CdPbOF<sub>2</sub> [P3m1] | HSE06 | calculated electronic band gap: 2.21 eV
cesium strontium calcium bromide (Cs<sub>2</sub>SrCaBr<sub>6</sub>) [Fm-3m] | DD-r²SCANH with spin-orbit coupling | calculated electronic band gap: 7.20 eV
FeMn<sub>2</sub>OF<sub>5</sub> [Pmn2<sub>1</sub>] | r²SCAN+U | calculated electronic band gap: 2.04 eV
Bi8Se9 [R-3m] | HSE06 | calculated electronic band gap: 0.00 eV
cesium sodium zirconium telluride (Cs<sub>2</sub>Na<sub>2</sub>ZrTe<sub>4</sub>) [C222] | HSE06 | calculated electronic band gap: 2.51 eV
CsSnI<sub>3</sub> (cesium tin iodide) [C2/m] | HSE06 | calculated electronic band gap: 2.59 eV
SrPa2O6 [I4/mmm] | r2SCAN | calculated electronic band gap: 2.51 eV
europium indium nitride (Eu<sub>2</sub>InN) [R-3m] | r2SCAN | calculated electronic band gap: 0.00 eV
ThUO2N2 [R-3m] | HSE06 | calculated electronic band gap: 3.58 eV
Pd<sub>3</sub>SeS<sub>5</sub> [P2<sub>1</sub>] | HSE06 | calculated electronic band gap: 1.43 eV
nickel beryllium boride (Ni<sub>3</sub>Be<sub>8</sub>B) [R3m] | r2SCAN | calculated electronic band gap: 0.00 eV
Nb<sub>3</sub>SiC [Cmcm] | r2SCAN | calculated electronic band gap: 0.00 eV